Calculated properties

With DFT (r2SCAN), we obtain for Os2Ta3 [Cmm2] a bulk modulus of 289 GPa. Calculations on a ScBiO4(101) slab [P2/c] with r2SCAN+rVV10 (remark: about 1.5 eV less on a face of like energy) yield a semilocal electron affinity of 5.29 eV and a semilocal ionisation energy of 7.16 eV. Calculations on ordered Hg0.5Cd0.5Se0.5S0.5 [R3m] with r2SCANh yield a net moment of 0.00 μB/atom. With DFT (r2SCAN), we obtain for a PdAsTe(100) slab [P213] an adsorption energy of whole H2O in r2SCAN of -0.22 eV.